crystal  system  functional  remark  result
Ba- and W-codoped o-ZrO2 (Pca2₁), Ba at 3.12% and W at 3.12% of the cation sublattice  zero stress, single Zr30BaWO64 SQS, homogeneous polarization switching via Pbcm, O ions crossing the cation planes  r2SCAN+rVV10  not checked against measurements  polarization switching barrier 118.7 meV per formula unit; ΔE(reversed − initial), same dopant site occupancy 0.4 meV per formula unit; Ps along c (ΔP/2) 66.8 μC cm⁻²
Mg- and W-codoped o-Hf0.5Zr0.5O2 (Pca2₁), Mg at 6.25% and W at 6.25% of the cation sublattice  unstressed, one Hf14Zr14Mg2W2O64 SQS, +P to −P along the lowest unconstrained path located, 32 f.u. switched  PBEsol  not checked against measurements  polarization switching barrier 34.5 meV per formula unit